DFT results

[r²SCAN+D3(BJ)] ordered In₀.₅Ga₀.₅S₀.₅Se₀.₅ (#160), sheet, 4-layer (remark: doubtful): conduction band minimum below the vacuum level = 5.72 eV
[PBE0@PBE] Al₃PAs₂ (112̄0) (#156), 4.0 Å slab: conduction band minimum below the vacuum level = 3.10 eV
[HSE06@PBE] tantala (Ta₂O₅) (#65), (010) surface, 19.3 Å slab: conduction band minimum below the vacuum level = 3.97 eV; vs lab value: Ta2O5 (phase not stated): electron affinity = 3.3 eV
[DFT-PBE] InGaAlP₃ (112̄0) (#156), 6.0 Å slab: conduction band minimum below the vacuum level = 4.81 eV
[DFT-PBEsol] cadmium metaarsenate (CdAs₂O₆) (#162), (112̄0) surface, 7.3 Å slab: conduction band minimum below the vacuum level = 6.09 eV
[DFT-PBE] stishovite (silicon dioxide), (100) surface, 12.7 Å slab: conduction band minimum below the vacuum level = 3.93 eV; vs lab value: SiO2 (amorphous): electron affinity = 0.9 eV (298 K)
[PBE0@PBE] zinc-blende CdS (F-43m), (110) surface, 18.8 Å film: conduction band minimum below the vacuum level = 4.16 eV; vs lab value: CdS (P63mc): electron affinity = 4.5 eV
[HSE06@PBE] Ga₂AlP₃ (100) (#44), 7.7 Å slab: conduction band minimum below the vacuum level = 3.96 eV
[DFT (LDA)] ZrO2 (P42/nmc), (100) surface, 5.4 Å film: conduction band minimum below the vacuum level = 2.73 eV; vs lab value: ZrO2 (phase not stated): electron affinity = 2.07 eV
[r²SCAN+D3(BJ)] cadmium(II) chloride (CdCl₂) (#166), sheet, 5-layer: conduction band minimum below the vacuum level = 4.03 eV
[DFT (LDA)] bismuth iodide (BiI₃), sheet: conduction band minimum below the vacuum level = 3.88 eV
[DFT-HSE06] ordered GeS₀.₂Se₀.₂Te₀.₆ (010) (#8), 6.2 Å slab: conduction band minimum below the vacuum level = 4.16 eV
[r²SCAN+rVV10] In₃P₂Sb (010) (#44), 13.1 Å slab: conduction band minimum below the vacuum level = 4.17 eV
[DFT (LDA)] GeSb2SeTe3 (R3m), sheet, 1 layer (remark: doubtful): conduction band minimum below the vacuum level = 4.41 eV
[vdW-DF-cx] herzenbergite (tin(II) sulfide), sheet, 2-layer: conduction band minimum below the vacuum level = 3.34 eV; vs lab value: SnS (Pnma): electron affinity = 3.65 eV (single crystal, 300 K, XPS and IPES)
[PBE+D3(BJ)] Al2PAs (P3m1), (11-20) surface, 11.9 Å film: conduction band minimum below the vacuum level = 3.87 eV